{"compound": "Cs₃BP₂", "space_group": "C2/c, monoclinic", "system": "at 300 K", "method": "r2SCAN+rVV10", "50% thermal conductivity accumulation frequency at 100 nm grain size [1/cm]": 23, "90% thermal conductivity accumulation frequency at 100 nm grain size [1/cm]": 57}
{"compound": "CaFe₂Si₄O₁₂", "space_group": "C2, monoclinic", "system": "at 300 K", "method": "r2SCAN+U", "50% thermal conductivity accumulation frequency at 100 nm grain size [1/cm]": 94, "90% thermal conductivity accumulation frequency at 100 nm grain size [1/cm]": 285}
{"compound": "FePdPt2O6", "space_group": "Cmmm", "system": "at 300 K", "method": "r2SCAN+U", "50% thermal conductivity accumulation frequency at 100 nm grain size [1/cm]": 116, "90% thermal conductivity accumulation frequency at 100 nm grain size [1/cm]": 254}
{"compound": "BaZn(SeO₃)₂", "space_group": "P2₁/c, monoclinic", "system": "at 300 K", "method": "r2SCAN", "50% thermal conductivity accumulation frequency at 100 nm grain size [1/cm]": 37, "90% thermal conductivity accumulation frequency at 100 nm grain size [1/cm]": 183}
{"compound": "MgNi₂O₄", "space_group": "I4₁/amd, tetragonal", "system": "at 300 K", "method": "r2SCAN+U", "50% thermal conductivity accumulation frequency at 100 nm grain size [1/cm]": 119, "90% thermal conductivity accumulation frequency at 100 nm grain size [1/cm]": 345}
{"compound": "ordered inverse spinel magnesium gallate", "space_group": "P4₁22, tetragonal", "system": "at 300 K", "method": "r2SCAN", "50% thermal conductivity accumulation frequency at 100 nm grain size [1/cm]": 107, "90% thermal conductivity accumulation frequency at 100 nm grain size [1/cm]": 218}
{"compound": "Ba₃P₆O₆N₈", "space_group": "P3̄, trigonal", "system": "at 300 K", "method": "r2SCAN", "50% thermal conductivity accumulation frequency at 100 nm grain size [1/cm]": 91, "90% thermal conductivity accumulation frequency at 100 nm grain size [1/cm]": 519}
{"compound": "SrCo₂(AsO₄)₂", "space_group": "R3̄, rhombohedral", "system": "at 300 K", "method": "r2SCAN+U", "50% thermal conductivity accumulation frequency at 100 nm grain size [1/cm]": 142, "90% thermal conductivity accumulation frequency at 100 nm grain size [1/cm]": 381}
{"compound": "MnIn2AlS6", "space_group": "C2/c", "system": "at 300 K", "method": "r2SCAN", "50% thermal conductivity accumulation frequency at 100 nm grain size [1/cm]": 37, "90% thermal conductivity accumulation frequency at 100 nm grain size [1/cm]": 141}
{"compound": "Ag₂AlTe₃", "space_group": "Cc, monoclinic", "system": "at 300 K", "method": "r2SCAN+rVV10", "50% thermal conductivity accumulation frequency at 100 nm grain size [1/cm]": 23, "90% thermal conductivity accumulation frequency at 100 nm grain size [1/cm]": 79}
{"compound": "HgGa₄As₄Se", "space_group": "R3m, rhombohedral", "system": "at 300 K", "method": "r2SCAN+rVV10", "50% thermal conductivity accumulation frequency at 100 nm grain size [1/cm]": 80, "90% thermal conductivity accumulation frequency at 100 nm grain size [1/cm]": 159}
{"compound": "Sr2GeAsN", "space_group": "P21/m", "system": "at 300 K", "method": "r2SCAN", "50% thermal conductivity accumulation frequency at 100 nm grain size [1/cm]": 62, "90% thermal conductivity accumulation frequency at 100 nm grain size [1/cm]": 144}
{"compound": "ZnInAsTe", "space_group": "R3m, rhombohedral", "system": "at 300 K", "method": "r2SCAN+rVV10", "50% thermal conductivity accumulation frequency at 100 nm grain size [1/cm]": 50, "90% thermal conductivity accumulation frequency at 100 nm grain size [1/cm]": 106}
{"compound": "orthorhombic holmium manganite", "system": "at 300 K", "method": "r2SCAN+U", "50% thermal conductivity accumulation frequency at 100 nm grain size [1/cm]": 80, "90% thermal conductivity accumulation frequency at 100 nm grain size [1/cm]": 410}
{"compound": "Cs2PdI2Br4", "space_group": "I4/mmm", "system": "at 300 K", "method": "r2SCAN+rVV10", "50% thermal conductivity accumulation frequency at 100 nm grain size [1/cm]": 28, "90% thermal conductivity accumulation frequency at 100 nm grain size [1/cm]": 57}
{"compound": "zinc indium selenide", "space_group": "I4̄, tetragonal", "system": "at 600 K", "method": "r2SCAN+rVV10", "50% thermal conductivity accumulation frequency at 100 nm grain size [1/cm]": 39, "90% thermal conductivity accumulation frequency at 100 nm grain size [1/cm]": 73}
{"compound": "BaCdSbF", "space_group": "P4/nmm", "system": "at 300 K", "method": "r2SCAN+rVV10", "50% thermal conductivity accumulation frequency at 100 nm grain size [1/cm]": 44, "90% thermal conductivity accumulation frequency at 100 nm grain size [1/cm]": 110}
{"compound": "arsenic(V) sulfide", "space_group": "C2/c, monoclinic", "system": "at 300 K", "method": "r2SCAN+rVV10", "50% thermal conductivity accumulation frequency at 100 nm grain size [1/cm]": 59, "90% thermal conductivity accumulation frequency at 100 nm grain size [1/cm]": 189}
{"compound": "TaNbO₅", "space_group": "Cc, monoclinic", "system": "at 600 K", "method": "r2SCAN", "50% thermal conductivity accumulation frequency at 100 nm grain size [1/cm]": 77, "90% thermal conductivity accumulation frequency at 100 nm grain size [1/cm]": 336}
{"compound": "Sr₂CdUO₆", "space_group": "P2₁/c, monoclinic", "system": "at 300 K", "method": "r2SCAN", "50% thermal conductivity accumulation frequency at 100 nm grain size [1/cm]": 57, "90% thermal conductivity accumulation frequency at 100 nm grain size [1/cm]": 453}
{"compound": "calcium tellurate", "space_group": "Pbcn, orthorhombic", "system": "at 600 K", "method": "r2SCAN", "50% thermal conductivity accumulation frequency at 100 nm grain size [1/cm]": 67, "90% thermal conductivity accumulation frequency at 100 nm grain size [1/cm]": 238}
{"compound": "TlV₃O₆(SeO₃)₂", "space_group": "P6₃, hexagonal", "system": "at 600 K", "method": "r2SCAN+rVV10", "50% thermal conductivity accumulation frequency at 100 nm grain size [1/cm]": 121, "90% thermal conductivity accumulation frequency at 100 nm grain size [1/cm]": 660}
{"compound": "Sc₃SbTe₃", "space_group": "I4₁32, cubic", "system": "at 300 K", "method": "r2SCAN+rVV10", "50% thermal conductivity accumulation frequency at 100 nm grain size [1/cm]": 66, "90% thermal conductivity accumulation frequency at 100 nm grain size [1/cm]": 127}
{"compound": "strontium scandate", "space_group": "Pnma, orthorhombic", "system": "at 600 K", "method": "r2SCAN", "50% thermal conductivity accumulation frequency at 100 nm grain size [1/cm]": 103, "90% thermal conductivity accumulation frequency at 100 nm grain size [1/cm]": 290}